At the HSE06-D3(BJ)//r2SCAN+rVV10 level, the reaction AlCH3(g) → AlCH3* (adsorption of a growth species) on clean GaN(11-20) surface (1.14 nm² cell) (remark: its k-points omit Γ, so the gap may be too wide) shows a computed gap of the thin slab with its surface states (before adsorption) of 3.94 eV, a highest occupied level of the slab (before adsorption, relative to vacuum) of -6.65 eV, a lowest unoccupied level of the slab (before adsorption, relative to vacuum) of -2.70 eV, a computed gap of the thin slab with its surface states (with the molecule adsorbed) of 3.26 eV, a highest occupied level of the slab (with the molecule adsorbed, relative to vacuum) of -5.41 eV and a lowest unoccupied level of the slab (with the molecule adsorbed, relative to vacuum) of -2.16 eV.
At the HSE06-D3(BJ)//r2SCAN+rVV10 level, the reaction O-SiHMe2* + H → O-SiHMe(CH2)* + H2 (hydrogen abstraction by a radical; following O-H* + SiH2Me2 → O-SiHMe2* + H2; the grafted Si is bonded to one O of the surface) on α-cristobalite SiO2(101) slab with 4.9 single Si–OH groups per square nanometer of surface (1.63 nm² cell) shows a computed E_LUMO − E_HOMO of the thin slab before the step (surface states counted) of 7.05 eV, an energy of the slab's highest occupied state with respect to vacuum prior to reaction of -8.27 eV, a slab ε_LUMO referenced to the vacuum level (before reaction) of -1.22 eV, a computed thin-slab band gap including surface states at the transition state of 3.27 eV, a computed thin-slab band gap including surface states after the reaction and removal of any gaseous product of 3.89 eV and a highest occupied level of the slab relative to the vacuum level after the reaction and removal of any gaseous product of -6.86 eV.
At the HSE06-D3(BJ)//r2SCAN+rVV10 level, the etch step F2(g) → 2 F (each on 1 Si) (F2 breaking its F-F bond) on bare Si(100), with buckled dimers (p(2×2)) (1.18 nm² cell) (remark: its k-points omit Γ, so the gap may be too wide) shows a computed thin-slab energy gap before the reaction step, taking surface states into account of 0.80 eV, an energy of the highest occupied state of the initial slab, referenced to vacuum of -5.51 eV, a position of the slab's lowest empty level prior to reaction, with the vacuum level set to zero of -4.71 eV and a computed bandgap of the thin slab with surface states in the adsorbed-product configuration of 0.93 eV.
At the HSE06-D3(BJ)//r2SCAN+rVV10 level, the etch step (*Ge)GeF3 + HF(g) → *GeH + GeF4(g) (HF breaking the last Ge-Ge back bond; once the site has reacted with 2 HF) on Ge(100)-(2×1):H with one H per dimer atom (1.28 nm² cell) (remark: its k-points omit Γ, so the gap may be too wide; may include the relief of strain in an etched pit) shows a computed thin-slab band gap including surface states after the reaction step and removal of any gaseous product of 1.88 eV, a highest occupied energy level of the slab relative to vacuum after the reaction step and removal of any gaseous product of -5.14 eV and a bottom of the slab's unoccupied states relative to vacuum at the end of the step, with any evolved gas removed of -3.26 eV.
At the HSE06-D3(BJ)//r2SCAN+rVV10 level, the reaction O-H* + HfCp(NMe2)3 → O-Hf(C5H5)(NMe2)2* + HNMe2 (first ligand exchange) on hydroxylated monoclinic ZrO2(001), with 7.5 bridging OH per nm² (1.07 nm² cell) (remark: crowded by its periodic images) shows a computed thin-slab band gap including surface states at the transition state of 3.26 eV.
According to HSE06-D3(BJ)//r2SCAN+rVV10, the reaction Si2Cl6 → SiCl3* + SiCl3* (dissociative adsorption; SiCl3 = trichlorosilyl) on bare β-Si3N4(0001) (1.50 nm² cell) has a computed E_LUMO − E_HOMO of the thin slab before the step (surface states counted) of 3.77 eV, an energy of the slab's highest occupied state with respect to vacuum prior to reaction of -6.76 eV, a slab ε_LUMO referenced to the vacuum level (before reaction) of -2.99 eV and a computed thin-slab band gap including surface states at the transition state of 1.08 eV.
At the HSE06-D3(BJ)//r2SCAN+rVV10 level, the etch step *AlF + *NH + HF(g) → *AlF-F + *NH-H (HF splitting its H-F bond over AlF and NH) on AlN(10-10) with each surface Al terminated by one F and each surface N by one H (0.93 nm² cell) shows a computed thin-slab energy gap before the reaction step, taking surface states into account of 6.05 eV, an energy of the highest occupied state of the initial slab, referenced to vacuum of -9.18 eV, a position of the slab's lowest empty level prior to reaction, with the vacuum level set to zero of -3.14 eV, a computed band gap of the thin slab at the transition state, including surface states of 6.05 eV and a computed bandgap of the thin slab with surface states in the adsorbed-product configuration of 6.04 eV.
According to HSE06-D3(BJ)//r2SCAN+rVV10, the reaction SnCl2(g) + H* → SnHCl2* (insertion in a surface bond) at a surface Ge atom next to Ge on H-covered Si(001)-2×1 (2.36 nm² cell) (remark: its k-points omit Γ, so the gap may be too wide) has a computed E_LUMO − E_HOMO of the thin slab before the step (surface states counted) of 2.42 eV, an energy of the slab's highest occupied state with respect to vacuum prior to reaction of -5.62 eV, a slab ε_LUMO referenced to the vacuum level (before reaction) of -3.20 eV, a computed thin-slab band gap including surface states at the transition state of 1.67 eV and a computed post-reaction bandgap of the thin slab with surface states included and the products still adsorbed of 2.42 eV.